DFT results

Q: What does r2SCAN give for Lu3MgO (Pm-3m, no. 221)?
A: The volume is 20.6 Å³/atom.